| Compound | Case | Functional | Remark | Bader charge of the reacting Si atom at the transition state [e] | Bader charge of the reacting O atom at the transition state [e] | Bader charge of the reacting W atom at the transition state [e] | Bader charge of the reacting F atom at the transition state [e] |
|---|---|---|---|---|---|---|---|
| amorphous SiO2 with 4.1 OH per nm² | reaction WF6 → WF5* + F* (opening one of the surface's Si-O bonds), 1.45 nm² cell | r2SCAN+rVV10 | one patch of a glass that a learned potential made; the slab has a lower form | 3.36 | -1.44 | 3.44 | -0.82 |